Calculated properties

harmonic transition-state theory on rev-vdW-DF2 gives the reaction RuCl4* → RuCl3* + Cl* on Ru(0001) precovered with 13.8 Al per nm² (1.02 nm² cell) (remark: this method missed its lab check on clean surfaces' barriers; may be too fast, as any rise to the separated fragments isn't counted; further bonds break past the saddle) a 200 °C forward rate constant, log10(k/s⁻¹) of 9.5, a 300 °C forward rate constant, log10(k/s⁻¹) of 10.2, a 400 °C forward rate constant, log10(k/s⁻¹) of 10.6 and a log10 of the reactive sticking probability at 300 °C of 0.0. rev-vdW-DF2//r2SCAN+rVV10 gives the reaction O-H* + LaCp3 → O-La(C5H5)2* + CpH (first ligand exchange) on hexagonal La2O3(0001) hydroxylated to 10.0 OH/nm² (1.20 nm² cell) (remark: r2SCAN+rVV10 missed its lab check on barriers; a barrierless path may exist; a higher saddle may lie on the way) an activation energy from the adsorbed state of 0.62 eV, a relative energy of the transition state (zero = separated reactants) of -1.13 eV, an Ea,rev (from adsorbed products) of 0.20 eV and an effective energy barrier including the desorption step (largest climb from any state to any later state) of 0.95 eV. GGA-PBEsol predicts that W_i migration in bixbyite Sc2O3 (path: the lowest for long-range travel, charge +2) (remark: the supercell may bias an open shell's anisotropy; not checked against measurements) has a rate of change of the diffusion barrier with equibiaxial tensile strain in the (001) plane, lowest value over orientations of -125 meV/%, a strain derivative of the migration barrier for biaxial strain in the (001) plane (tensile positive), maximum over orientations of 198 meV/%, a lowest (signed) strain coefficient of the migration energy among orientations, under uniaxial tension along [110] of -85 meV/% and a largest (most positive) strain coefficient of the migration energy among orientations, under uniaxial tension along [110] of 157 meV/%. RPBE at r2SCAN's lattice gives a pair made of a substitutional Al impurity at the Zn site and a substitutional In impurity at the Zn site (Al_Zn–In_Zn) in zinc-blende ZnSe (charge 0, Cs symmetry, local vibrational mode: the 3rd highest of 3) a harmonic mode frequency ω (64-site supercell, Brillouin zone sampled at one point) of 275 cm-1. r²SCAN predicts that an O atom (bonded to 1 Ga and 3 Zn at 1.92 to 2.01 Å) in amorphous Ga-Zn oxide (Ga:Zn = 1:2) (defect-free, quenched sample 7) (remark: such values missed their lab check; a learned potential made the glass) has a ¹⁷O NMR quadrupolar coupling parameter C_Q of 1.94 MHz and a quadrupole asymmetry parameter η of 0.80. r2SCAN on HSE06 geometries gives substitutional Hg (Hg_C) in C (space group Fd-3m, No. 227) (charge -1, spin 1/2, about C3v symmetry, nucleus: Hg with 4 C at 1.92 to 1.96 Å, part of the defect, 1.96 Å from the atom with the most spin) (remark: the isotropic part lacks core polarization) an A_iso(¹⁹⁹Hg) of -751 MHz and an anisotropic ¹⁹⁹Hg hyperfine constant b (A∥ = a + 2b) of 333 MHz. PBEsol on HSE06 geometries predicts that Zn on Ga's site next to a vacancy of As in zinc-blende GaAs (space group F-43m) (charge +1, spin 1/2, about Cs symmetry, nucleus: Ga with 3 As at 2.45 to 2.46 Å, with the most spin) (remark: this charge is never the stable one) has a local spin population from Voronoi analysis of 0.326 electrons. PBEsol on HSE06 geometries predicts that a substitutional F impurity at the O site (F_O) in zircon (ZrSiO4) (charge 0, spin 1/2, about Cs symmetry, nucleus: O with 1 Si at 1.63 Å and 2 Zr at 2.20 to 2.26 Å, 2.26 Å from the atom with the most spin) (remark: this charge is never the stable one; the sign means little, as η is near 1) has an e²qQ/h for ¹⁷O of 2.75 MHz. r²SCAN gives an O atom (bonded to 3 In and 1 Zn; to 2 In and 2 Zn without the defect; 2.78 Å from the defect) at two interstitial H from a split H2 (charge 0; as one H on metal and a hydroxyl; the metals nearest to either H are Zn at 1.6 Å, Zn at 1.9 Å, Ga at 2.3 Å, Zn at 2.5 Å and In at 2.7 Å) in amorphous In-Ga-Zn oxide (In:Ga:Zn = 3:1:2) (remark: such values missed their lab check; a learned potential made the glass; includes a lasting rearrangement of the glass; the sign means little, as η is near 1) a ¹⁷O NMR quadrupolar coupling parameter C_Q of 1.64 MHz and a quadrupole asymmetry parameter η of 0.97. PBEsol on HSE06 geometries predicts that Sc on Hf's site next to Si on Hf's site in HfO2 (space group Pca21) (charge 0, spin 1/2, about C1 symmetry) (remark: a lower, rearranged state exists; the electron may be partly the host's own) has a total spin population on the Hf atoms of -0.01 electrons, a total spin population on the O atoms of 1.02 electrons, a total spin population on the Sc atoms of 0.00 electrons and a total spin population on the Si atoms of -0.01 electrons. LAK on r2SCAN geometries gives an In atom (bonded to 5 O; 3.62 Å from the defect) at interstitial H (charge +1; as a hydroxyl; nearest metals Zn at 2.3 Å, Ga at 2.5 Å, In at 2.6 Å, In at 3.4 Å and In at 3.4 Å) in amorphous In-Ga-Zn oxide (In:Ga:Zn = 4:1:1) (remark: such values missed their lab check, which had only other elements; a learned potential made the glass; includes a lasting rearrangement of the glass) a ¹¹⁵In nuclear quadrupole coupling constant (C_Q) of -259 MHz. rev-vdW-DF2 predicts that the surface reaction AlCl3(ads) → AlCl2(ads) + Cl(ads) on Al/Sc-terminated Al3Sc(111) initially covered with 5.2 I adatoms per nm² (1.16 nm² cell) (remark: this method missed its lab check on clean surfaces' barriers; the saddle has no imaginary mode on a rigid slab; the layer rearranges into a higher form than its reference, and a lower one may exist) has an activation energy (Ea) relative to the adsorbed reactant state of 0.34 eV. r²SCAN gives a Ga atom (bonded to 4 O; 2.91 Å from the defect) at an O vacancy (charge 0; the missing O was bonded to 2 In and 1 Ga; nearest metals Ga at 1.5 Å, In at 2.4 Å, In at 2.5 Å, Zn at 2.9 Å and Ga at 2.9 Å) in amorphous indium gallium zinc oxide with an atomic ratio of In:Ga:Zn = 2:3:1 (remark: such values missed their lab check; a learned potential made the glass) a ⁷¹Ga quadrupolar coupling constant C_Q of -10.2 MHz and a quadrupole asymmetry parameter η of 0.76. r2SCAN+rVV10 + transition-state theory with a kT/h prefactor predicts that a two-Si-backed N dangling-bond trap near the Si2N2O-on-Si(001) interface (3.2 Å into the amorphous Si2N2O from interface 2, total charge 0, reaction: N• + H2 → N-H + H) (remark: one path at one site in one model; only one step of a longer route, starting from an intermediate; not checked against measurements) has a log10 of the ZPE-corrected reverse rate constant in s⁻¹ at 125 °C of 5.3 and a log10 of the ZPE-corrected reverse rate constant in s⁻¹ at 400 °C of 8.6. HISS predicts that a substitutional Sn impurity at the Ti site (Sn_Ti) in anatase (TiO2) (net spin 1 μB at charge +1 and 0 μB at charge 0) (remark: such values missed their lab check) has an emission bandwidth at 0 K for electron capture by a center of charge +1 of 0.64 eV. B2GP-PLYP-D3(BJ)//ωB97X-D3(BJ) predicts that gas-phase DEA of TiCl3(hmds) with loss of a neutral bis(trimethylsilyl)aminyl radical to give TiCl3⁻ (hmds: bis(trimethylsilyl)amido) (remark: not checked against measurements) has a thermodynamic energy threshold E_thr at 0 K of 2.17 eV. r²SCAN predicts that AlAs (space group F-43m, No. 216) (in uniaxial strain normal to (110), lateral lattice held) has a true stress σ at a tensile strain of 18% of 15.6 GPa, a true stress σ at a tensile strain of 21% of 16.4 GPa, a true stress σ at a tensile strain of 24% of 16.8 GPa, a true stress σ at a tensile strain of 27% of 16.9 GPa, a true stress σ at a tensile strain of 30% of 16.7 GPa and a true stress σ at a tensile strain of 33% of 16.2 GPa. transition-state theory on rev-vdW-DF2//r2SCAN+rVV10 predicts that the etch step (*C)3Si• + CF4(g) → (*C)3SiF + CF3(g) (the dangling bond taking F from CF4) on 4H-SiC(0001), with one H on each top Si atom (0.98 nm² cell) (remark: r2SCAN+rVV10 missed its lab check on barriers; on the hexagonally stacked one of this polytype's two terraces; semilocal DFT tends to lower or remove radicals' barriers) has a log10(r/s⁻¹) for barrier crossing per vacant site from the gas at 1 Torr and 25 °C of -9.3, a log10(r/s⁻¹) for barrier crossing per vacant site from the gas at 1 Torr and 250 °C of -3.9, a log10(r/s⁻¹) for barrier crossing per vacant site from the gas at 1 Torr and 600 °C of -0.7 and a log10 of the rate constant in s⁻¹ for reaction from the adsorbed state at 25 °C of -1.2. HSE06-D3(BJ)//r2SCAN+rVV10 predicts that the reaction N-Ti(NMe2)3* + N2H4 → N-Ti(NMe2)2(NHNH2)* + HNMe2 (co-reactant's ligand exchange; following N-H* + Ti(NMe2)4 → N-Ti(NMe2)3* + HNMe2; the grafted Ti is bonded to one NH of the surface) on β-Si3N4(0001) (NH2: 6.0/nm², NH: 6.0/nm²) (1.50 nm² cell) has an energy of the slab's lowest unoccupied state relative to the vacuum level after reaction and removal of any gas-phase product of -0.94 eV. r2SCAN+rVV10 on r2SCAN geometries predicts that cleavage fracture on a (10-10) plane decorated with In_Ga substitutional defects in GaN (space group P63mc, No. 186) (wurtzite structure, 1.51 In per nm² or 1 per 4 primitive cells of the plane, neutral cell, cut between atomic planes 1.84 Å apart, with Ga and N outermost on both sides) (remark: not checked against measurements) has a change in relaxed ideal work of fracture per In atom (energy at the new surface minus that in the bulk, negative if embrittling) of -0.23 eV, a relative change in relaxed work of separation with respect to the pure crystal of -1.3 % and an energy per unit cross-sectional area to cleave into two relaxed surfaces of 4.07 J/m^2. RPBE predicts that an O vacancy in the near-interface region of SiO2 on strained Si0.5Ge0.5(001) (matched to Si) (5.7 Å into the amorphous SiO2 from interface 1, total charge 0, reaction: Si-Si + HF → Si-F + H-Si) (remark: one path at one site in one model; the reactants have a lower arrangement; not checked against measurements) has an energy of the initial state with respect to the neutral site plus free HF of 0.57 eV. r²SCAN predicts that F diffusion along the coincidence interface of Rh(111) with N-terminated TiN(111) (matched at 16:13 surface cells, rotated by 13.9°, TiN strained by -0.4% and -0.4%) (remark: this method missed its lab check; an idealized interface; metastable, as the host can rebuild around the defect; some host atoms leave their sites in the lowest form) has an energy change on segregation from the lowest-energy site in bulk Rh (negative if energetically favourable) of -1.79 eV. HSE gives an As vacancy in the interfacial region of pseudomorphic Al0.25Ga0.75As on GaAs(001) (7.8 Å into the Al0.25Ga0.75As from interface 2, at a site bonded to 1 Al + 3 Ga) (remark: one site in one model; not converged with the cell's size; this method missed its lab check) a U_eff (q = -1) of 0.53 eV and a U_eff (q = -2) of -0.07 eV. HSE06 on r2SCAN geometries predicts that a Zn atom (bonded to 5 O at 1.94 to 2.49 Å) in amorphous indium zinc oxide with an atomic In:Zn ratio of 1:5 (defect-free, quenched sample 3) (remark: such values missed their lab check; a learned potential made the glass) has a ⁶⁷Zn C_Q of -22.1 MHz. DD-r2SCAN gives a substitutional vanadium impurity at the Si site in Si2N2O (space group Cmc21, No. 36) (in its lowest form at each charge) (remark: not checked against measurements) an algebraically smallest eigenvalue of Pij, the elastic dipole tensor, in the +1 charge state with EF at the valence-band edge (positive if the crystal expands) of 0.5 eV, an intermediate principal component of the defect elastic dipole in charge state +1, Fermi energy at the valence-band maximum, positive for a defect that expands the host of 2.1 eV and a P1 in the +1 charge state for EF = Ev (elastic dipole principal values ordered P1 ≥ P2 ≥ P3, positive for dilatation of the crystal) of 2.9 eV. HISS predicts that Zn on Al's site next to a vacancy of N in wurtzite AlN (space group P63mc) (net spin 1 μB at charge -1 and 0 μB at charge -2) (remark: this method missed its lab check) has a trap level Et − Ev (2−/1−) of 6.08 eV and a trap depth Ec − Et (2−/1−) of 0.54 eV. ωB97M-V//ωB97X-D3(BJ) predicts that the gas-phase dissociative electron attachment e⁻ + IrCp(CO)(NCMe) → Ir(CO)(NCMe) + Cp⁻ (NCMe: acetonitrile) (remark: not checked against measurements) has a thermodynamic energy threshold E_thr at 0 K of 1.42 eV. r²SCAN gives one additional O atom incorporated in an amorphous TiB2 matrix (mean over cells, most stable site half filled in equilibrium with ideal triplet O2 gas) (remark: not checked against measurements; the glass itself settled at a site, which makes this unsure; a most stable site has a host atom moved to another place, and a lower one may have been missed; a learned potential made the glass) a log10 of the gas pressure in bar at 25 °C of -122.4, a log10 of the gas pressure in bar at 100 °C of -95.9 and a log10 of the gas pressure in bar at 400 °C of -48.9. r2SCAN+rVV10//rev-vdW-DF2 predicts that the reaction ZrCpCl3* + H* → ZrCl3* + CpH* on Si-terminated ZrSi2(021) (axes c < a < b) (remark: this method puts whole depositions too far uphill) has a reaction energy E_rxn, non-interacting separate adsorbates of 0.00 eV. rev-vdW-DF2 gives the SiCl4* → SiCl3* + Cl* step on NiSi(111) with Ni/Si termination and a dmap precoverage of 1.9 nm⁻² (1.54 nm² cell, dmap: 1-dimethylamino-2-propoxide) (remark: this method missed its lab check on clean surfaces' barriers; the layer has a lower arrangement that the search missed; DFT didn't follow the whole path) an activation energy (Ea) relative to the adsorbed reactant state of 0.38 eV and an apparent activation energy relative to the gas-phase reactant of -0.07 eV. TASK on r2SCAN+rVV10 geometries gives 2H-MoSe2 (space group P63/mmc) with S replacing 2.08% of the Se atoms (6.7×10²⁰ cm⁻³) (bulk layered crystal, periodic array of neutral dopants, at the undoped r2SCAN+rVV10 lattice, no spin-orbit coupling) (remark: not checked against measurements) a conduction electron group velocity as a fraction of the undoped band's at the filling level for one electron per dopant atom, corrected for folding by the dopant superlattice of 1, an unfolded conduction-band spectral weight at the Fermi level expected for one electron per dopant of 94 %, a site-projected CB weight on S (at the filling level for 1 electron/dopant) of 0.4 % and a replaced-atom character of the undoped conduction band at the energy corresponding to a filling of one electron per dopant of 0.5 %. DD-r2SCAN gives a B-site vacancy (V_B) in hexagonal BN (net spin 2 μB at charge -1 and 1 μB at charge -2) (remark: one vibration describes it poorly; such values missed their lab check) a mean number of phonons emitted (Huang–Rhys factor) on relaxing in charge state -1 from the charge -2 geometry of 48, a 1D effective phonon energy ħΩ, charge -1, -1/-2 CCD of 29 meV, a mean number of phonons emitted (Huang–Rhys factor) on relaxing in charge state -2 from the charge -1 geometry of 9.4, a 1D effective phonon energy ħΩ, charge -2, -1/-2 CCD of 81 meV and a 0 K emission peak width (FWHM) for capture of a VBM hole by the -2 charge state of 0.39 eV.